Computed values

| Crystal | Case | Method | Remark | Result |
|---|---|---|---|---|
| CH$_{3}$CH$_{2}$CH$_{2}$CH$_{3}$* → CH$_{3}$CH$_{2}$CH$_{2}$CH$_{2}$* + H* on θ-CuAl$_{2}$(101) (Al/Cu-terminated) | - | optB88-vdW//rev-vdW-DF2 | not checked against measurements | reaction energy with each species adsorbed separately 0.21 eV |
| indium zinc oxide (amorphous, 5 In per 1 Zn) | In atom (bonded to 5 O at 2.05 to 2.34 Å), pristine structure from quench run 4 | r2SCAN with semicore states | such values missed their lab check, which had only other elements; a learned potential made the glass | ¹¹⁵In NMR quadrupolar coupling parameter C_Q -387 MHz |
| hydroxylated α-Al$_{2}$O$_{3}$(0001) (15.3 bridging OH/nm²) | band of the skeletal bend at C bonded to O and Ru (mixed with the skeletal bend at Ru bonded to six C and O; the highest in wavenumber of 3 such; one mode per cell) at the reacting site after the step Ru(dmbd)(CO)3 → Ru(dmbd)(CO)2* + CO (dmbd = 2,3-dimethylbutadiene), computational cell 1.4 nm² in area | DFT-PBEsol | such values missed their lab check in r2SCAN+rVV10; the product may have lower forms | harmonic frequency 591 cm^-1 |
| amorphous In-Zn oxide (In:Zn = 1:2) | Zn atom (bonded to 4 O; 2.61 Å from the defect) at interstitial H (charge +1; as a hydroxyl; nearest metals Zn at 2.3 Å, Zn at 2.4 Å, Zn at 2.6 Å, Zn at 2.6 Å and Zn at 2.6 Å) | HSE06 on r2SCAN geometries | such values missed their lab check; a learned potential made the glass | C_Q(⁶⁷Zn) 25.8 MHz |